DFT results

Compound & System & Method & Si–Cl distance in the transition state, breaking bond [Å] & ν‡ (magnitude of the imaginary frequency, fixed slab) [cm-1] & net Bader charge on the adsorbate in the activated complex [e] & Zero-point energy contribution to the forward activation barrier [eV] \\
\hline
SiH$_{3}$Cl(ads) → SiH$_{3}$(ads) + Cl(ads) on Mo$_{3}$Si(110) (Si termination, Si precoverage 8.9 nm⁻²) & 1.35 nm² cell & rev-vdW-DF2 & 2.25 & 120 & -0.10 & -0.01 \\